Simulation summary

r2SCANh run on orthorhombic VAgRb2S4 in No. 70, r2SCAN+rVV10 optimized structure finished: computed band gap = 2.24 eV